Mn2FeP3O12 in Pm, #6 was studied in r2SCAN+U (on a learned potential's structures, which DFT didn't relax again where its forces were small, with any size correction from that potential's own relaxations), where its E_m (H_i, 3D) equals 1.111 eV.
Within r2SCAN (on a learned potential's structures, which DFT didn't relax again where its forces were small, with any size correction from that potential's own relaxations), barium digermanate (BaGe2O5) in Cmce, #64 is found to have an E_m (H_i, 3D) of 1.451 eV.